{"formula": "Y₃AgC", "sg": "Pnma, no. 62", "xc": "r2SCAN", "Y-4d N(EF) per eV per Y atom": 0.73, "Ag-4d N(EF) per eV per Ag atom": 0.034, "C-2p N(EF) per eV per C atom": 0.15}